According to r2SCAN, Y2Pd3ZnSn4 in P-4m2 has a mean net atomic charge of Y from Bader analysis of 1.74 e, a mean net atomic charge of Pd from Bader analysis of -1.05 e, a mean net atomic charge of Zn from Bader analysis of 0.03 e and a mean net atomic charge of Sn from Bader analysis of -0.09 e.

At the r²SCAN+rVV10 level, AlGaZnTe2Se2 in C2, No. 5 shows a mean net atomic charge of Zn from Bader analysis of 0.70 e, a mean net atomic charge of Ga from Bader analysis of 0.88 e, a mean net atomic charge of Al from Bader analysis of 2.11 e, a mean net atomic charge of Te from Bader analysis of -0.80 e and a mean net atomic charge of Se from Bader analysis of -1.04 e.

At the r²SCAN+rVV10 level, koettigite (Zn3(AsO4)2·8H2O) shows a mean net atomic charge of Zn from Bader analysis of 1.42 e, a mean net atomic charge of H from Bader analysis of 0.64 e, a mean net atomic charge of As from Bader analysis of 2.80 e and a mean net atomic charge of O from Bader analysis of -1.25 e.

At the r²SCAN+rVV10 level, WK3OS3Cl in Pca21, No. 29 shows a mean net atomic charge of K from Bader analysis of 0.85 e, a mean net atomic charge of W from Bader analysis of 2.14 e, a mean net atomic charge of O from Bader analysis of -1.05 e, a mean net atomic charge of S from Bader analysis of -0.93 e and a mean net atomic charge of Cl from Bader analysis of -0.84 e.

According to r2SCAN, ordered Ba0.25Ca0.75Mg in P4/mmm, No. 123 has a mean net atomic charge of Ba from Bader analysis of 0.83 e, a mean net atomic charge of Ca from Bader analysis of 1.19 e and a mean net atomic charge of Mg from Bader analysis of -1.10 e.

According to r2SCAN, HfIn3F9 in Cc, No. 9 has a mean net atomic charge of In from Bader analysis of 1.33 e, a mean net atomic charge of Hf from Bader analysis of 2.92 e and a mean net atomic charge of F from Bader analysis of -0.77 e.

At the r2SCAN level, AuCo4Ti5 in P4/mmm, No. 123 shows a mean net atomic charge of Ti from Bader analysis of 1.31 e, a mean net atomic charge of Co from Bader analysis of -1.32 e and a mean net atomic charge of Au from Bader analysis of -1.26 e.

According to r2SCAN, TiCuNaTeSe2 in P21/m, No. 11 has a mean net atomic charge of Na from Bader analysis of 0.87 e, a mean net atomic charge of Cu from Bader analysis of 0.20 e, a mean net atomic charge of Ti from Bader analysis of 1.68 e, a mean net atomic charge of Te from Bader analysis of -0.61 e and a mean net atomic charge of Se from Bader analysis of -1.07 e.

At the r2SCAN level, ordered Ba0.25Sr0.75Pt2 in R3m, No. 160 shows a mean net atomic charge of Ba from Bader analysis of 1.22 e, a mean net atomic charge of Sr from Bader analysis of 1.39 e and a mean net atomic charge of Pt from Bader analysis of -0.67 e.

At the r²SCAN+rVV10 level, Bi3AgPt4Ba2 in P-4m2, No. 115 shows a mean net atomic charge of Ba from Bader analysis of 1.33 e, a mean net atomic charge of Pt from Bader analysis of -0.92 e, a mean net atomic charge of Ag from Bader analysis of -0.01 e and a mean net atomic charge of Bi from Bader analysis of 0.34 e.

At the r2SCAN level, Al6Cu3Ni in P3m1, No. 156 shows a mean net atomic charge of Ni from Bader analysis of -2.99 e, a mean net atomic charge of Cu from Bader analysis of -2.14 e and a mean net atomic charge of Al from Bader analysis of 1.57 e.

At the r²SCAN+U level, Na2Cu2Si4O11·2H2O in P-1, No. 2 shows a mean net atomic charge of Na from Bader analysis of 0.89 e, a mean net atomic charge of Cu from Bader analysis of 1.28 e, a mean net atomic charge of H from Bader analysis of 0.61 e, a mean net atomic charge of Si from Bader analysis of 3.33 e and a mean net atomic charge of O from Bader analysis of -1.55 e.

According to r²SCAN+rVV10, AuY8Ge3Te4 in R-3m, No. 166 has a mean net atomic charge of Y from Bader analysis of 1.73 e, a mean net atomic charge of Au from Bader analysis of -1.82 e, a mean net atomic charge of Ge from Bader analysis of -2.11 e and a mean net atomic charge of Te from Bader analysis of -1.42 e.

At the r²SCAN+rVV10 level, Te2S3Cl in P-1, No. 2 shows a mean net atomic charge of Te from Bader analysis of 1.01 e, a mean net atomic charge of S from Bader analysis of -0.47 e and a mean net atomic charge of Cl from Bader analysis of -0.60 e.

At the r²SCAN+rVV10 level, Re2NS2Cl11 in C2/c, No. 15 shows a mean net atomic charge of Re from Bader analysis of 1.73 e, a mean net atomic charge of N from Bader analysis of -1.53 e, a mean net atomic charge of S from Bader analysis of 1.31 e and a mean net atomic charge of Cl from Bader analysis of -0.41 e.

According to r²SCAN+U, Pb2MnAlO8B2 in P21/c, No. 14 has a mean net atomic charge of Pb from Bader analysis of 1.39 e, a mean net atomic charge of Mn from Bader analysis of 1.86 e, a mean net atomic charge of Al from Bader analysis of 2.60 e, a mean net atomic charge of B from Bader analysis of 2.40 e and a mean net atomic charge of O from Bader analysis of -1.51 e.

According to r²SCAN+rVV10, LiGeTe2 in P-1, No. 2 has a mean net atomic charge of Li from Bader analysis of 0.90 e, a mean net atomic charge of Ge from Bader analysis of 0.34 e and a mean net atomic charge of Te from Bader analysis of -0.62 e.

According to r2SCAN, In3Sc10Sb3 in P-62m, No. 189 has a mean net atomic charge of Sc from Bader analysis of 1.29 e, a mean net atomic charge of In from Bader analysis of -2.22 e and a mean net atomic charge of Sb from Bader analysis of -2.06 e.

At the r²SCAN+U+rVV10 level, FeZnI4 in I-4, No. 82 shows a mean net atomic charge of Zn from Bader analysis of 0.81 e, a mean net atomic charge of Fe from Bader analysis of 1.03 e and a mean net atomic charge of I from Bader analysis of -0.46 e.

According to r2SCAN, ZnTiZrN in Cmcm, No. 63 has a mean net atomic charge of Zr from Bader analysis of 1.50 e, a mean net atomic charge of Ti from Bader analysis of 1.40 e, a mean net atomic charge of Zn from Bader analysis of -0.96 e and a mean net atomic charge of N from Bader analysis of -1.94 e.

According to r2SCAN, Ga2Pt8As in P4/mmm, No. 123 has a mean net atomic charge of Pt from Bader analysis of -0.31 e, a mean net atomic charge of Ga from Bader analysis of 1.02 e and a mean net atomic charge of As from Bader analysis of 0.40 e.

At the r2SCAN level, RhSbS3 in Pnma shows a mean net atomic charge of Rh from Bader analysis of 0.62 e, a mean net atomic charge of Sb from Bader analysis of 1.23 e and a mean net atomic charge of S from Bader analysis of -0.61 e.

According to r²SCAN+rVV10, C7H9FO2 in C2/c has a mean net atomic charge of C from Bader analysis of 0.34 e, a mean net atomic charge of H from Bader analysis of 0.08 e, a mean net atomic charge of O from Bader analysis of -1.20 e and a mean net atomic charge of F from Bader analysis of -0.68 e.

At the r2SCAN level, Ir12MnCr3 in P4/mmm, No. 123 shows a mean net atomic charge of Cr from Bader analysis of 1.14 e, a mean net atomic charge of Mn from Bader analysis of 1.01 e and a mean net atomic charge of Ir from Bader analysis of -0.37 e.